{"formula": "ScTi2Sb", "sg": "Cmcm, orthorhombic", "xc": "r²SCAN", "C11 [GPa]": 134, "C12 [GPa]": 60.0, "C13 [GPa]": 95.7, "C22 [GPa]": 171, "C23 [GPa]": 64.9, "C33 [GPa]": 128}
{"formula": "SrNbF6", "sg": "R-3m, rhombohedral", "xc": "r²SCAN", "4d-projected electron count per Nb site in the occupied bands": 2.5, "occupied Nb 4d band center relative to the valence band maximum [eV]": -5.78, "2p-projected electron count per F site in the occupied bands": 5.6, "occupied F 2p band center relative to the valence band maximum [eV]": -6.59}
{"formula": "La3Cu4Ge4", "sg": "Immm", "xc": "r²SCAN", "La-5d N(E_F) per eV per La atom": 0.63, "La-4f N(E_F) per eV per La atom": 0.065, "Cu-3d N(E_F) per eV per Cu atom": 0.11, "Ge-4s N(E_F) per eV per Ge atom": 0.019, "Ge-4p N(E_F) per eV per Ge atom": 0.29}
{"formula": "CsAgCdCl4", "sg": "P21/m", "xc": "r2SCAN+rVV10", "ΔE_hull [meV atom⁻¹]": 82, "cohesive energy E_c [eV/atom]": 2.95, "D_calc [g/cm³]": 4.03}
{"formula": "In2USnCl8", "sg": "P-1, triclinic", "case": "Sn-119 Mossbauer data", "xc": "r2SCAN+rVV10", "tin isomer shift referenced to SnO2 or CaSnO3 [mm/s]": 4.31, "electric quadrupole splitting at the tin nucleus [mm/s]": 0.65, "main component V_zz of the EFG tensor at Sn [×10²¹ V/m²]": -7.48, "electric field gradient asymmetry η at the tin nucleus": 0.59}
{"formula": "Cs2RbTlF4", "sg": "P2/m", "xc": "r²SCAN", "5p-projected electron count per Cs site in the occupied bands": 5.9, "occupied Cs 5p band center relative to the valence band maximum [eV]": -6.45, "4p-projected electron count per Rb site in the occupied bands": 6.0, "occupied Rb 4p band center relative to the valence band maximum [eV]": -8.60, "6s-projected electron count per Tl site in the occupied bands": 1.8, "occupied Tl 6s band center relative to the valence band maximum [eV]": -2.57}
{"formula": "YMgCuIn", "sg": "F-43m", "xc": "r²SCAN", "Bader volume averaged over Y sites [Å3]": 16.7, "Bader volume averaged over Mg sites [Å3]": 6.9, "Bader volume averaged over Cu sites [Å3]": 25.6, "Bader volume averaged over In sites [Å3]": 35.1}
{"formula": "Mg30MnFeO32", "sg": "P4/mmm, tetragonal", "xc": "r2SCAN+U", "volume per atom [Å³/atom]": 9}
{"formula": "BaBiO2F", "sg": "P21/m", "xc": "r²SCAN", "2p-projected electron count per O site in the occupied bands": 5.1, "occupied O 2p band center relative to the valence band maximum [eV]": -1.80, "2p-projected electron count per F site in the occupied bands": 5.8, "occupied F 2p band center relative to the valence band maximum [eV]": -2.92}
{"formula": "Hf4SnGeN2", "sg": "P-6m2", "xc": "r²SCAN", "4s-projected electron count per Ge site in the occupied bands": 1.4, "occupied Ge 4s band center relative to the Fermi level [eV]": -9.19, "4p-projected electron count per Ge site in the occupied bands": 2.8, "occupied Ge 4p band center relative to the Fermi level [eV]": -3.43, "2p-projected electron count per N site in the occupied bands": 4.0, "occupied N 2p band center relative to the Fermi level [eV]": -6.11}
{"formula": "Na2MnPuS4", "sg": "P2/m, monoclinic", "xc": "r²SCAN", "average partial charge on sodium by Bader partitioning [e]": 0.86, "average partial charge on manganese by Bader partitioning [e]": 1.30, "average partial charge on plutonium by Bader partitioning [e]": 1.96, "average partial charge on sulfur by Bader partitioning [e]": -1.24}
{"formula": "Ca2AlRuO6", "sg": "C2/m, monoclinic", "xc": "r²SCAN", "effective mass of holes in a direction inclined at 21° to [101] [m_0]": 4.8, "effective mass of holes in a direction inclined at 14° to [10−1] [m_0]": 5.8, "m*_h,b [m_0]": 7.8}
{"formula": "TiCoPdAl", "sg": "F-43m, cubic", "xc": "r²SCAN", "R at λ = 450 nm [%]": 49, "R at λ = 550 nm [%]": 49, "R at λ = 633 nm [%]": 50, "R at λ = 650 nm [%]": 49}
{"formula": "Li2Sb(CO3)(PO4)", "sg": "P21/m, monoclinic", "xc": "r2SCAN shifted to the HSE06 gap", "589 nm refractive index along an indicatrix axis inclined at 23° to a": 1.69, "real part of the refractive index for E ∥ b at 589 nm": 1.71, "principal index of refraction at λ = 589 nm with vibration direction 29° from c": 1.76}
{"formula": "Ruddlesden–Popper Ho2Ti2O5S2", "xc": "r2SCAN shifted to the HSE06 gap", "n_⊥c (λ = 589 nm)": 2.49, "index of refraction along c at a wavelength of 589 nm": 2.56}
{"formula": "SrAu2Ge2", "sg": "I4/mmm, tetragonal", "xc": "r²SCAN", "volume-normalised absorption cross-section of a small spherical particle in water over 400–700 nm [μm²/μm³]": 15, "volume-normalised absorption cross-section of a small spherical particle in water over 700–1350 nm [μm²/μm³]": 8.7}
{"formula": "ScAg2Ga2", "sg": "R-3m, rhombohedral", "xc": "r²SCAN", "imaginary part of the dielectric constant due to interband transitions at 3 eV": 15, "imaginary part of the dielectric constant due to interband transitions at 5 eV": 6.4}
{"formula": "Ni4Pt4Cu5", "sg": "I4/m, tetragonal", "xc": "r²SCAN", "NN Ni–Ni separation [Å]": 2.45, "minimum nickel–platinum bond distance d_min [Å]": 2.56, "minimum nickel–copper bond distance d_min [Å]": 2.57, "minimum platinum–copper bond distance d_min [Å]": 2.57}
{"formula": "Sc6Ni5Ge", "sg": "Immm", "xc": "r²SCAN", "imaginary part of the dielectric constant due to interband transitions at 0.5 eV": 62, "imaginary part of the dielectric constant due to interband transitions at 0.75 eV": 29, "imaginary part of the dielectric constant due to interband transitions at 1 eV": 15, "imaginary part of the dielectric constant due to interband transitions at 1.25 eV": 9.2, "imaginary part of the dielectric constant due to interband transitions at 1.5 eV": 6.6, "imaginary part of the dielectric constant due to interband transitions at 2 eV": 7.6}
{"formula": "ZnCoF6", "sg": "P-31c, trigonal", "xc": "r2SCAN+U shifted to the HSE06 gap", "n_⊥c (λ = 589 nm)": 1.91, "index of refraction along c at a wavelength of 589 nm": 1.95}
{"formula": "Cs2Sb4S7", "sg": "P21/c, monoclinic", "xc": "r2SCAN+rVV10", "minimum antimony–sulfur bond distance d_min [Å]": 2.38, "minimum cesium–sulfur bond distance d_min [Å]": 3.46}
{"formula": "Sr4AsPCl2", "sg": "P2/m, monoclinic", "xc": "r2SCAN+rVV10", "electron effective mass in a direction tilted 5 degrees from the a axis [m_0]": 0.45, "m_e* at 5° from the ab-plane normal [m_0]": 0.47, "electron effective mass along [010] [m_0]": 0.48}
{"formula": "BaAuN", "sg": "C2/m, monoclinic", "xc": "HSE06", "calculated band gap [eV]": 0.0}
{"formula": "Y2HgS4", "sg": "Fd-3m", "xc": "r2SCAN+rVV10", "average partial charge on yttrium by Bader partitioning [e]": 2.03, "average partial charge on mercury by Bader partitioning [e]": 0.69, "average partial charge on sulfur by Bader partitioning [e]": -1.19}
{"formula": "SrCa4Te5", "sg": "I4/mmm, tetragonal", "xc": "r2SCAN+rVV10", "ΔE_hull [meV atom⁻¹]": 11, "cohesive energy E_c [eV/atom]": 4.27, "D_calc [g/cm³]": 4.45, "ΔE_f with SOC [eV/atom]": -1.929}
{"formula": "C16H12Cl2N4Zn", "sg": "P-1, triclinic", "xc": "r2SCAN+rVV10", "1s-projected electron count per H site in the occupied bands": 0.7, "occupied H 1s band center relative to the valence band maximum [eV]": -5.60, "3p-projected electron count per Cl site in the occupied bands": 5.7, "occupied Cl 3p band center relative to the valence band maximum [eV]": -1.14}
{"formula": "La2Ir2Al", "sg": "Cmce, orthorhombic", "xc": "r²SCAN", "calculated band gap [eV]": 0.0}
{"formula": "TiV3Al2", "sg": "P4/nmm, tetragonal", "xc": "r2SCAN + spin-orbit coupling", "Ti orbital moment for magnetization along the c axis [μB]": -0.011, "orbital moment of Ti for a-axis magnetisation [μB]": -0.009}
{"formula": "Cs2NbI4Cl2", "sg": "I4/mmm, tetragonal", "xc": "r2SCAN+rVV10", "conduction-band effective mass parallel to the ab plane [m_0]": 2.8, "m_e*[001] [m_0]": 2.0}
{"formula": "YAuZn4", "sg": "P-6m2, hexagonal", "xc": "r²SCAN", "CIE 1976 lightness": 77, "colour parameter a*": 4, "CIELAB b* (+ yellow, − blue)": -1, "CIELAB chroma C*": 4}
{"formula": "MgFeF6", "sg": "P-1, triclinic", "xc": "r2SCAN+U", "elastic shear modulus [GPa]": 30.0, "Young's modulus (Y) [GPa]": 66.7, "lateral contraction ratio ν": 0.11, "D_calc [g/cm³]": 3.36, "bulk modulus [GPa]": 24.4, "universal anisotropy index A^U": 4.4}
{"formula": "MgZnCoF6", "sg": "P-31c", "xc": "r2SCAN+U", "main component V_zz of the EFG tensor at F [×10²¹ V/m²]": -7.45, "electric field gradient asymmetry η at the fluorine nucleus": 0.42}